Crystal & Space group & Case & Method & Remark & Result \\
\hline
Ir2 Mn1 Ta1 & No. 123 & up-up-down spin configuration & r2SCAN & - & maximum spin magnetic moment on a single atom 3.455 μ_B \\
lithium nickelate & No. 15 & - & MS-PBEl & - & maximum spin magnetic moment on a single atom 0.831 μ_B \\
Al1 Gd1 H6 & No. 166 & at the lattice parameters of PrAlH₆ & sX-LDA & - & maximum spin magnetic moment on a single atom 6.886 μ_B \\
Hf1 Mn2 O8 Te1 & No. 65 & magnetic ordering: ferromagnetic & PBEsol+SOC & - & maximum spin magnetic moment on a single atom 2.874 μ_B; highest atom-resolved orbital moment m_L in absolute value 0.020 μ_B \\
Hf2 S6 V1 & No. 148 & at 1 gigapascals & AM05+SOC & - & maximum spin magnetic moment on a single atom 1.017 μ_B; highest atom-resolved orbital moment m_L in absolute value 0.012 μ_B \\
Fe1 Hf1 Li1 O6 Sn1 & No. 146 & - & PBEsol & not the ground state & maximum spin magnetic moment on a single atom 3.987 μ_B \\
C₁₀H₂CuF₁₂O₄ & No. 2 & at 2 gigapascals & r²SCAN+D3(BJ)-ATM & - & maximum spin magnetic moment on a single atom 0.660 μ_B \\
Mn1 O6 S1 Sr1 & No. 149 & - & TM & - & maximum spin magnetic moment on a single atom 2.673 μ_B \\
LiFeHfTiO6 & R3 & - & PBEsol & - & maximum spin magnetic moment on a single atom 3.933 μ_B \\
CsScFe2F10 & Pmma & - & r2SCAN & - & maximum spin magnetic moment on a single atom 4.270 μ_B \\
I1 Nd1 O1 & No. 129 & - & MS0 & - & maximum spin magnetic moment on a single atom 2.569 μ_B \\
Ni4 S1 & No. 121 & at the lattice parameters of Pd₄S & HISS & - & maximum spin magnetic moment on a single atom 0.822 μ_B \\